Relaxed structures from a DFT study of Ga on Si's site near the interface of SiO2 on the polar faces of Al0.25Ga0.75N

They can include metastable forms and reference structures, such as a clean host or a free molecule. Learned potentials proposed many of the starting structures, and made any amorphous part.

A periodic cell (Al20Ga60H6N75O73Si32, charge -1), relaxed in r2SCAN:
266
Lattice="11.4786 0 0 -0.4415 11.4701 0 0.8757 -0.6175 24.9292" pbc="T T T"
N 2.285 8.829 0.427
N 8.48 7.166 0.477
N 4.609 11.048 0.57
N 9.388 4.144 0.666
N 6.228 4.881 0.729
N 3.282 5.705 0.701
N 0.145 6.434 0.682
N 5.409 7.917 0.668
N 1.862 0.402 0.848
N 1.019 3.381 0.83
N 10.739 9.549 0.825
N 7.768 10.31 0.823
N 10.359 1.122 0.912
N 7.21 1.89 0.85
N 4.117 2.684 0.937
Ga 8.017 5.394 1.244
Ga 10.278 7.699 1.222
Ga 4.08 9.284 1.203
Ga 6.777 0.071 1.338
Ga 3.728 0.834 1.296
Ga 11.14 4.688 1.324
Ga 1.905 7.019 1.252
Ga 7.205 8.501 1.297
Al 1.036 10.052 1.267
Al 0.578 1.643 1.445
Ga 8.997 2.38 1.393
Ga 2.77 3.962 1.413
Al 5.005 6.16 1.363
Al 9.47 10.842 1.418
Ga 5.895 3.156 1.485
N 8.019 5.433 3.227
N 1.956 6.997 3.235
N 10.259 7.704 3.195
N 7.143 8.468 3.241
N 4.091 9.209 3.201
N 1.086 9.968 3.18
N 6.759 0.073 3.284
N 3.711 0.839 3.266
N 0.611 1.63 3.304
N 8.958 2.391 3.331
N 2.792 3.984 3.342
N 11.154 4.676 3.266
N 4.991 6.202 3.262
N 9.429 10.779 3.287
N 5.894 3.191 3.394
Ga 10.764 9.486 3.849
Ga 1.933 0.312 3.866
Ga 10.307 1.107 3.917
Ga 4.106 2.64 3.933
Ga 1.015 3.421 3.937
Ga 9.377 4.194 3.916
Al 6.304 4.96 3.912
Al 3.246 5.733 3.899
Ga 0.148 6.466 3.867
Ga 8.5 7.206 3.885
Al 5.408 7.971 3.856
Al 2.365 8.743 3.867
Ga 7.647 10.258 3.904
Ga 4.558 11.004 3.904
Ga 7.194 1.858 3.957
N 1.92 0.32 5.805
N 10.299 1.091 5.843
N 6.309 4.954 5.802
N 3.214 5.737 5.798
N 0.169 6.431 5.836
N 8.507 7.226 5.832
N 5.396 8.006 5.763
N 2.385 8.716 5.785
N 10.754 9.491 5.789
N 7.174 1.819 5.887
N 4.098 2.634 5.867
N 0.978 3.427 5.862
N 9.427 4.195 5.857
N 7.607 10.288 5.853
N 4.582 10.986 5.865
Al 1.91 6.964 6.418
Al 4.118 9.232 6.439
Ga 1.035 10.005 6.439
Ga 9.414 10.76 6.443
Al 6.752 0.065 6.472
Ga 3.685 0.824 6.461
Ga 0.593 1.604 6.461
Ga 8.966 2.376 6.454
Ga 5.882 3.167 6.485
Ga 2.763 3.94 6.455
Al 11.167 4.676 6.451
Ga 8.064 5.442 6.511
Ga 4.993 6.224 6.499
Ga 10.286 7.725 6.456
Ga 7.158 8.487 6.491
N 11.169 4.64 8.33
N 1.911 6.938 8.315
N 4.147 9.203 8.346
N 6.749 0.078 8.359
N 3.66 0.867 8.407
N 0.625 1.554 8.391
N 8.963 2.359 8.364
N 5.85 3.204 8.434
N 2.794 3.894 8.388
N 10.259 7.746 8.396
N 7.112 8.454 8.446
N 1.039 10.06 8.389
N 9.419 10.74 8.367
N 8.019 5.416 8.455
N 5.041 6.215 8.487
Al 4.105 2.655 8.941
Ga 0.098 6.437 8.945
Ga 2.348 8.74 8.932
Al 1.932 0.334 8.996
Ga 10.287 1.067 8.991
Ga 7.196 1.878 9.024
Ga 1.012 3.356 9.046
Ga 9.401 4.137 9.024
Ga 3.252 5.662 9.04
Ga 7.648 10.254 9.014
Ga 4.55 11.011 9.001
Al 6.309 4.925 9.138
Ga 8.496 7.212 9.1
Al 5.395 7.982 9.137
Ga 10.751 9.518 9.089
N 4.081 2.696 10.785
N 1.98 0.346 10.899
N 10.281 1.077 10.88
N 9.418 4.076 10.927
N 0.131 6.452 10.863
N 2.31 8.674 10.867
N 7.674 10.251 10.918
N 7.242 1.877 10.957
N 0.981 3.26 10.988
N 3.179 5.695 11.025
N 8.513 7.21 11.033
N 4.513 10.99 10.978
N 6.31 4.907 11.094
N 5.299 8.048 11.103
N 10.791 9.548 11.064
Al 1.846 6.931 11.199
Ga 3.751 0.942 11.383
Ga 6.779 0.082 11.517
Ga 11.182 4.627 11.531
Al 0.539 1.459 11.559
Al 9.017 2.328 11.584
Ga 5.828 3.054 11.597
Al 3.91 9.313 11.647
Ga 1.113 10.073 11.614
Ga 2.731 3.854 11.669
Ga 8.164 5.378 11.686
Ga 10.306 7.719 11.731
Ga 7.174 8.498 11.658
Ga 9.41 10.806 11.654
Ga 4.965 6.194 11.79
O 11.878 0.639 13.081
O 5.182 2.062 13.078
O 2.695 9.735 13.107
H 2.802 3.765 13.189
H 10.504 7.823 13.247
O 6.809 -0.218 13.273
O 9.259 2.163 13.255
O 11.434 5.115 13.258
O 8.75 5.286 13.393
O 7.317 8.749 13.46
O 5.031 6.059 13.619
O 8.98 10.8 13.609
Si 7.421 10.269 13.986
Ga 10.365 0.999 14.073
Si 10.139 5.202 14.207
Si 5.302 2.343 14.675
O 3.399 7.77 14.667
Si 3.025 9.331 14.693
O 6.456 3.499 14.828
Si 4.231 6.406 14.974
O 4.325 10.209 14.973
O 3.821 2.771 15.184
O 10.218 3.96 15.232
O 10.186 6.521 15.203
O 3.077 5.295 15.268
O 6.921 10.417 15.539
O 5.748 1.096 15.6
O 10.853 1.438 15.744
O 1.237 3.358 15.742
Si 2.779 3.811 15.848
O 1.868 9.541 15.807
O 7.837 5.612 15.943
Si 5.424 10.981 15.864
Si 11.166 2.976 16.086
Si 7.206 4.103 16.128
O 5.143 6.609 16.344
Si 9.039 6.681 16.311
O 8.701 8.278 16.519
O 10.93 9.721 16.678
O 8.212 3.031 16.798
O 6.019 4.308 17.225
Si 0.979 9.431 17.164
O 3.099 3.842 17.416
Si 9.482 9.429 17.365
O 4.99 10.636 17.38
O 10.707 3.218 17.653
Si 5.665 5.814 17.693
O 8.589 10.758 17.659
O 9.542 6.223 17.787
O 1.073 7.972 17.92
Si 9.161 3.024 18.123
O 1.488 10.563 18.236
O 6.984 6.35 18.522
Si 3.204 4.675 18.767
O 4.456 5.711 18.759
Si 5.433 -0.383 18.924
O 9 1.626 18.91
O 9.891 8.94 18.866
Si 8.519 0.095 18.993
O 1.89 5.597 18.977
Si 8.486 5.825 18.951
O 4.517 0.95 19.113
O 8.62 4.213 19.113
O 6.943 0.049 19.24
Si 1.415 7.112 19.275
Si 1.726 -0.322 19.748
O 3.438 3.498 19.845
O 4.502 9.79 19.799
O 2.119 1.238 19.934
O 2.63 7.892 20.003
Si 3.605 1.909 20.071
Si 9.996 9.871 20.196
O 11.235 10.899 20.176
O 8.946 6.545 20.321
O 11.625 6.909 20.29
O 8.702 10.816 20.297
Si 3.309 9.174 20.714
O 2.202 10.35 20.817
Si 10.239 7.158 21.076
O 10.115 8.753 21.341
O 4.337 1.905 21.51
O 5.785 -0.259 22.076
O 3.658 8.695 22.239
Si 5.243 1.154 22.588
O 10.144 6.476 22.582
O 6.155 8.626 23.142
O 5.346 4.175 23.217
O 1.57 7.301 23.207
O 11.48 4.258 23.266
O 2.747 4.694 23.323
O 6.443 1.927 23.368
O 10.188 1.905 23.361
O 8.777 4.097 23.357
O 7.404 6.246 23.378
O 8.195 -0.57 23.549
O 1.54 0.874 23.476
O 4.679 6.598 23.515
O 8.731 8.324 23.544
Si 2.698 8.381 23.53
Ga 6.009 10.363 23.514
O 10.33 10.344 23.609
O 4.122 0.637 23.723
Ga 7.016 3.709 23.714
Ga 1.182 5.566 23.657
Si 8.961 6.74 23.666
O 1.98 9.854 23.655
Si 10.202 3.45 23.778
Si 4.198 5.066 23.829
Si 6.149 7.224 23.82
Ga 11.274 0.587 23.864
Si 2.704 -0.065 24.017
Si 8.856 9.85 23.983
H 1.924 2.752 24.734
H 11.562 9.024 24.733
H 8.047 1.243 24.754
H 5.087 2.11 24.854

A periodic cell (Al20Ga60H6N75O73Si32, net moment 1 μB), relaxed in r2SCAN:
266
Lattice="11.4786 0 0 -0.4415 11.4701 0 0.8757 -0.6175 24.9292" pbc="T T T"
N 2.287 8.837 0.441
N 8.483 7.172 0.489
N 4.614 11.058 0.581
N 9.391 4.152 0.682
N 6.23 4.89 0.744
N 3.283 5.714 0.715
N 0.148 6.442 0.698
N 5.411 7.927 0.681
N 1.021 3.39 0.845
N 10.742 9.559 0.84
N 7.773 10.32 0.836
N 1.866 0.41 0.861
N 10.362 1.128 0.926
N 7.214 1.899 0.864
N 4.121 2.692 0.948
Ga 10.281 7.708 1.23
Ga 4.082 9.295 1.21
Ga 6.782 0.079 1.347
Ga 3.732 0.843 1.303
Ga 11.142 4.696 1.337
Ga 8.02 5.402 1.253
Ga 1.908 7.028 1.262
Ga 7.207 8.511 1.305
Al 1.039 10.062 1.278
Ga 9.002 2.388 1.404
Ga 2.774 3.971 1.422
Al 5.008 6.17 1.373
Al 9.473 10.851 1.433
Al 0.581 1.652 1.455
Ga 5.899 3.165 1.495
N 8.024 5.446 3.242
N 1.96 7.01 3.249
N 10.263 7.718 3.209
N 4.095 9.223 3.214
N 1.088 9.981 3.196
N 6.765 0.085 3.298
N 3.715 0.851 3.279
N 0.614 1.641 3.319
N 8.964 2.402 3.349
N 11.158 4.688 3.283
N 4.994 6.216 3.274
N 7.147 8.482 3.255
N 9.432 10.792 3.306
N 5.9 3.202 3.408
N 2.796 3.996 3.355
Ga 1.938 0.325 3.873
Ga 10.312 1.119 3.928
Ga 4.11 2.653 3.938
Ga 1.02 3.433 3.943
Ga 9.381 4.207 3.925
Al 6.307 4.973 3.916
Al 3.249 5.747 3.905
Ga 0.153 6.481 3.874
Ga 8.504 7.221 3.89
Al 5.411 7.986 3.863
Al 2.37 8.757 3.875
Ga 10.768 9.499 3.86
Ga 7.651 10.271 3.916
Ga 4.563 11.016 3.911
Ga 7.199 1.87 3.965
N 1.927 0.337 5.819
N 6.312 4.971 5.811
N 3.216 5.754 5.809
N 0.174 6.449 5.849
N 8.511 7.244 5.843
N 5.399 8.024 5.776
N 2.391 8.734 5.798
N 10.758 9.509 5.808
N 10.305 1.106 5.865
N 7.182 1.835 5.904
N 4.104 2.651 5.877
N 0.984 3.44 5.875
N 9.432 4.209 5.876
N 7.614 10.306 5.876
N 4.591 11.002 5.877
Al 1.915 6.984 6.426
Al 4.121 9.251 6.449
Ga 1.043 10.021 6.446
Al 6.755 0.082 6.483
Ga 3.695 0.839 6.462
Ga 0.603 1.619 6.463
Ga 8.971 2.392 6.458
Ga 5.888 3.184 6.484
Ga 2.769 3.957 6.455
Al 11.177 4.694 6.453
Ga 8.065 5.463 6.509
Ga 4.995 6.242 6.499
Ga 10.291 7.74 6.462
Ga 7.161 8.502 6.495
Ga 9.421 10.775 6.455
N 11.184 4.659 8.338
N 1.916 6.964 8.329
N 6.755 0.102 8.381
N 3.676 0.886 8.409
N 0.631 1.567 8.413
N 8.973 2.376 8.39
N 5.861 3.221 8.441
N 2.798 3.912 8.393
N 10.262 7.765 8.409
N 4.149 9.228 8.364
N 1.046 10.083 8.397
N 9.428 10.763 8.404
N 8.02 5.442 8.46
N 5.042 6.234 8.492
N 7.114 8.474 8.459
Al 4.111 2.673 8.935
Ga 0.108 6.46 8.947
Al 1.959 0.349 9.003
Ga 10.303 1.093 8.969
Ga 7.194 1.902 9.026
Ga 1.025 3.373 9.048
Ga 9.409 4.177 8.996
Ga 3.253 5.684 9.038
Ga 2.349 8.767 8.954
Ga 7.644 10.27 9.015
Ga 4.553 11.033 9.016
Al 6.308 4.947 9.131
Ga 8.499 7.236 9.104
Al 5.393 8 9.138
Ga 10.775 9.528 9.101
N 4.091 2.727 10.776
N 2.029 0.377 10.89
N 10.3 1.054 10.932
N 9.428 4.112 10.902
N 0.137 6.466 10.871
N 2.295 8.712 10.889
N 7.663 10.262 10.925
N 7.264 1.911 10.99
N 0.984 3.256 10.999
N 3.174 5.715 11.026
N 8.51 7.232 11.049
N 4.535 11.015 11.011
N 6.307 4.927 11.091
N 5.29 8.064 11.11
N 10.807 9.551 11.076
Al 1.851 6.966 11.201
Ga 3.789 0.984 11.435
Ga 6.786 0.099 11.531
Al 9.026 2.388 11.486
Ga 11.202 4.641 11.514
Al 0.595 1.45 11.57
Ga 5.815 3.084 11.595
Al 3.896 9.335 11.646
Ga 9.397 10.747 11.629
Ga 2.739 3.877 11.661
Ga 8.149 5.404 11.663
Ga 10.319 7.724 11.739
Ga 7.153 8.509 11.66
Ga 1.104 10.153 11.714
Ga 4.954 6.211 11.79
O 0.564 0.395 13.013
O 5.107 2.014 13.048
O 9.833 2.111 13.039
O 2.668 9.786 13.117
H 2.798 3.772 13.18
O 6.976 -0.02 13.304
O 11.408 5.097 13.252
H 10.469 7.808 13.266
O 8.704 5.161 13.37
O 7.259 8.833 13.454
O 5.029 6.047 13.617
O 9.042 10.769 13.635
Si 7.434 10.327 14.015
Ga 10.622 0.732 14.115
Si 10.101 5.115 14.176
O 3.359 7.755 14.602
Si 5.237 2.305 14.653
Si 3.024 9.325 14.681
O 6.426 3.437 14.773
O 4.375 10.147 14.914
Si 4.206 6.408 14.955
O 10.135 3.766 15.083
O 3.768 2.766 15.158
O 10.168 6.383 15.216
O 3.056 5.296 15.256
O 5.662 1.067 15.595
O 6.914 10.452 15.557
O 10.936 1.349 15.742
O 1.187 3.379 15.673
Si 2.736 3.817 15.827
O 1.903 9.546 15.824
O 7.793 5.578 15.906
Si 5.391 10.958 15.87
Si 11.145 2.925 16.033
Si 7.142 4.077 16.085
O 5.109 6.63 16.327
Si 9.009 6.623 16.301
O 8.724 8.233 16.474
O 10.947 9.683 16.643
O 8.146 3.007 16.762
O 5.936 4.296 17.15
Si 0.991 9.41 17.171
Si 9.501 9.382 17.338
O 3.011 3.821 17.399
O 4.912 10.593 17.362
O 10.645 3.207 17.568
O 8.608 10.715 17.61
Si 5.616 5.801 17.663
O 9.497 6.172 17.777
O 1.079 7.949 17.917
Si 9.107 2.995 18.08
O 1.471 10.549 18.241
O 6.946 6.301 18.497
O 4.407 5.687 18.72
O 8.984 1.584 18.84
Si 3.16 4.647 18.756
O 9.901 8.907 18.84
Si 5.404 -0.42 18.913
Si 8.508 0.051 18.936
Si 8.444 5.782 18.947
O 1.852 5.569 18.992
O 4.505 0.92 19.118
O 8.576 4.166 19.088
O 6.931 -0.002 19.158
Si 1.396 7.092 19.286
Si 1.711 -0.344 19.759
O 3.427 3.468 19.819
O 4.489 9.76 19.8
O 2.107 1.214 19.945
O 2.614 7.863 20.015
Si 3.596 1.883 20.075
Si 9.977 9.843 20.176
O 8.68 10.786 20.247
O 11.218 10.869 20.176
O 8.917 6.502 20.309
O 11.593 6.903 20.282
Si 3.296 9.147 20.723
O 2.188 10.323 20.82
Si 10.203 7.134 21.069
O 10.057 8.729 21.324
O 4.334 1.901 21.509
O 5.791 -0.253 22.076
O 3.652 8.683 22.247
Si 5.245 1.158 22.592
O 10.12 6.465 22.577
O 5.345 4.18 23.229
O 1.561 7.308 23.225
O 6.153 8.634 23.152
O 11.478 4.268 23.28
O 2.748 4.7 23.336
O 6.442 1.932 23.373
O 10.19 1.911 23.377
O 8.776 4.103 23.375
O 7.398 6.251 23.391
O 1.543 0.88 23.49
O 4.678 6.605 23.53
Si 2.695 8.383 23.544
Ga 6.014 10.372 23.519
O 8.201 -0.564 23.559
O 8.733 8.327 23.562
O 10.335 10.347 23.614
O 4.127 0.64 23.73
Ga 7.015 3.715 23.724
Ga 1.184 5.571 23.672
Si 8.956 6.741 23.677
O 1.986 9.86 23.667
Si 10.203 3.456 23.792
Si 4.198 5.072 23.841
Si 6.147 7.233 23.832
Ga 11.277 0.591 23.875
Si 2.709 -0.059 24.028
Si 8.861 9.855 23.993
H 1.925 2.761 24.749
H 11.563 9.036 24.748
H 8.054 1.253 24.767
H 5.09 2.12 24.864

A periodic cell (Al20Ga60H6N75O73Si32, charge +1), relaxed in r2SCAN:
266
Lattice="11.4786 0 0 -0.4415 11.4701 0 0.8757 -0.6175 24.9292" pbc="T T T"
N 2.286 8.841 0.445
N 8.482 7.178 0.49
N 4.612 11.063 0.586
N 9.39 4.158 0.688
N 6.228 4.896 0.747
N 3.282 5.719 0.72
N 0.146 6.448 0.703
N 5.409 7.932 0.684
N 10.741 9.564 0.846
N 7.772 10.324 0.841
N 1.867 0.416 0.867
N 10.361 1.133 0.932
N 7.213 1.904 0.868
N 1.02 3.396 0.852
N 4.119 2.697 0.952
Ga 10.279 7.714 1.229
Ga 4.081 9.299 1.211
Ga 6.781 0.083 1.346
Ga 3.732 0.847 1.304
Ga 11.141 4.703 1.336
Ga 8.019 5.41 1.251
Ga 1.907 7.034 1.262
Ga 7.206 8.515 1.303
Al 1.038 10.066 1.278
Ga 9.001 2.393 1.403
Ga 2.773 3.977 1.424
Al 5.006 6.177 1.375
Al 9.472 10.855 1.433
Al 0.581 1.657 1.456
Ga 5.897 3.171 1.495
N 8.023 5.453 3.245
N 10.262 7.725 3.214
N 4.094 9.229 3.218
N 1.087 9.988 3.202
N 6.764 0.09 3.303
N 3.715 0.857 3.285
N 0.613 1.648 3.325
N 11.158 4.696 3.289
N 4.993 6.222 3.279
N 1.959 7.017 3.254
N 7.146 8.488 3.258
N 9.431 10.799 3.312
N 8.963 2.409 3.353
N 5.899 3.208 3.41
N 2.796 4.001 3.361
Ga 1.938 0.33 3.871
Ga 10.311 1.127 3.922
Ga 4.11 2.658 3.938
Ga 1.02 3.441 3.94
Ga 9.379 4.216 3.92
Al 6.305 4.98 3.916
Al 3.248 5.754 3.906
Ga 0.154 6.489 3.872
Ga 8.503 7.228 3.889
Al 5.409 7.992 3.864
Al 2.37 8.763 3.877
Ga 10.769 9.506 3.859
Ga 7.649 10.276 3.913
Ga 4.562 11.02 3.912
Ga 7.197 1.876 3.962
N 1.927 0.343 5.825
N 6.311 4.975 5.815
N 3.216 5.761 5.813
N 8.511 7.251 5.847
N 5.399 8.03 5.781
N 2.39 8.741 5.804
N 10.758 9.516 5.815
N 10.306 1.112 5.869
N 7.183 1.84 5.906
N 4.106 2.656 5.881
N 0.985 3.447 5.878
N 9.432 4.216 5.878
N 0.174 6.458 5.854
N 7.614 10.31 5.88
N 4.591 11.007 5.882
Ga 8.968 2.401 6.446
Al 11.177 4.704 6.447
Al 1.916 6.992 6.428
Ga 9.418 10.781 6.446
Al 6.754 0.088 6.484
Ga 3.697 0.844 6.463
Ga 0.606 1.627 6.454
Ga 5.889 3.189 6.483
Ga 2.773 3.964 6.453
Ga 8.063 5.471 6.503
Ga 4.994 6.248 6.499
Ga 10.29 7.746 6.462
Ga 7.159 8.507 6.493
Al 4.12 9.256 6.454
Ga 1.045 10.026 6.451
N 11.186 4.664 8.341
N 1.918 6.97 8.335
N 6.759 0.105 8.386
N 3.679 0.889 8.413
N 0.636 1.572 8.412
N 8.979 2.375 8.384
N 5.869 3.219 8.444
N 2.803 3.916 8.395
N 10.264 7.77 8.415
N 4.15 9.231 8.37
N 1.047 10.089 8.406
N 9.43 10.759 8.407
N 8.023 5.443 8.46
N 5.044 6.237 8.495
N 7.115 8.473 8.463
Al 4.116 2.674 8.934
Ga 0.116 6.466 8.946
Al 1.965 0.353 9.014
Ga 10.309 1.098 8.956
Ga 7.203 1.901 9.034
Ga 1.032 3.378 9.037
Ga 9.411 4.179 8.988
Ga 3.256 5.688 9.038
Ga 2.35 8.773 8.969
Ga 7.643 10.27 9.016
Ga 4.553 11.036 9.021
Al 6.307 4.946 9.129
Ga 8.5 7.24 9.099
Al 5.39 8.002 9.143
Ga 10.784 9.531 9.108
N 4.099 2.73 10.775
N 2.037 0.39 10.902
N 10.308 1.032 10.893
N 9.432 4.101 10.894
N 0.14 6.461 10.874
N 2.29 8.716 10.904
N 7.667 10.255 10.926
N 7.281 1.907 11.002
N 0.986 3.252 10.994
N 3.174 5.713 11.03
N 4.536 11.016 11.012
N 6.309 4.923 11.089
N 8.51 7.222 11.051
N 5.289 8.064 11.115
N 10.809 9.543 11.086
Al 1.856 6.97 11.214
Ga 6.784 0.097 11.531
Ga 3.8 0.992 11.463
Al 9.049 2.376 11.53
Ga 11.2 4.632 11.512
Al 0.58 1.447 11.579
Ga 5.823 3.079 11.598
Ga 2.746 3.875 11.645
Ga 9.398 10.745 11.643
Ga 8.138 5.397 11.655
Ga 10.317 7.718 11.722
Ga 7.145 8.509 11.667
Al 3.891 9.341 11.656
Ga 4.954 6.212 11.795
Ga 1.1 10.179 11.759
O 0.548 0.342 12.991
O 5.096 1.989 13.037
O 9.918 2.164 13.036
O 2.663 9.806 13.124
H 2.78 3.745 13.17
O 11.41 5.085 13.246
O 6.967 -0.038 13.301
O 8.712 5.085 13.347
H 10.45 7.762 13.264
O 7.281 8.824 13.458
O 5.04 6.032 13.614
O 9.033 10.789 13.625
Si 7.436 10.322 14.021
Ga 10.609 0.772 14.095
Si 10.107 5.093 14.175
Si 5.232 2.285 14.648
O 3.348 7.74 14.556
Si 3.023 9.312 14.681
O 6.428 3.408 14.76
Si 4.201 6.402 14.945
O 4.39 10.107 14.912
O 3.763 2.761 15.135
O 10.151 3.794 15.137
O 3.051 5.287 15.234
O 10.14 6.4 15.166
O 5.642 1.043 15.585
O 6.915 10.45 15.559
O 10.95 1.348 15.732
O 1.195 3.374 15.687
Si 2.744 3.813 15.827
O 1.909 9.526 15.826
O 7.788 5.57 15.863
Si 5.385 10.938 15.875
Si 11.16 2.915 16.059
Si 7.141 4.067 16.07
O 5.094 6.633 16.318
Si 8.994 6.62 16.28
O 8.72 8.229 16.463
O 10.949 9.666 16.637
O 8.149 3.008 16.757
O 5.932 4.299 17.125
Si 0.991 9.398 17.173
Si 9.502 9.374 17.334
O 3.042 3.824 17.391
O 4.897 10.58 17.363
O 10.649 3.179 17.59
O 8.613 10.709 17.604
Si 5.616 5.801 17.65
O 9.496 6.149 17.743
O 1.082 7.94 17.92
Si 9.101 2.985 18.083
O 1.47 10.542 18.237
O 6.955 6.3 18.467
O 4.42 5.684 18.722
O 8.967 1.576 18.84
Si 3.171 4.645 18.755
O 9.899 8.895 18.835
Si 5.397 -0.429 18.914
Si 8.504 0.039 18.932
Si 8.449 5.777 18.929
O 1.86 5.562 18.983
O 6.926 -0.018 19.147
O 4.505 0.915 19.12
O 8.573 4.162 19.084
Si 1.4 7.081 19.287
Si 1.704 -0.35 19.754
O 3.428 3.462 19.815
O 4.484 9.757 19.809
O 2.102 1.208 19.937
O 2.616 7.851 20.023
Si 3.589 1.878 20.07
Si 9.974 9.834 20.17
O 8.673 10.772 20.243
O 11.21 10.865 20.166
O 8.923 6.5 20.287
O 11.597 6.889 20.283
Si 3.288 9.142 20.725
O 2.177 10.316 20.819
Si 10.204 7.128 21.061
O 10.061 8.722 21.32
O 4.316 1.896 21.512
O 5.807 -0.239 22.076
O 3.648 8.692 22.254
Si 5.235 1.164 22.591
O 10.111 6.462 22.571
O 5.342 4.18 23.234
O 1.557 7.311 23.231
O 6.148 8.639 23.156
O 11.479 4.268 23.288
O 2.745 4.698 23.344
O 6.431 1.945 23.373
O 10.182 1.912 23.39
O 8.778 4.11 23.381
O 7.395 6.253 23.395
O 1.544 0.889 23.501
O 4.677 6.605 23.532
Si 2.69 8.388 23.547
Ga 6.012 10.375 23.524
O 8.198 -0.557 23.568
O 8.73 8.331 23.563
O 10.335 10.351 23.621
O 4.131 0.63 23.733
Ga 7.018 3.732 23.725
Ga 1.182 5.574 23.671
Si 8.954 6.745 23.674
O 1.976 9.862 23.677
Si 10.203 3.46 23.796
Si 4.194 5.075 23.846
Si 6.145 7.236 23.833
Ga 11.277 0.594 23.874
Si 2.706 -0.057 24.033
Si 8.86 9.858 23.994
H 8.057 1.257 24.772
H 1.923 2.768 24.755
H 11.561 9.041 24.754
H 5.088 2.125 24.867
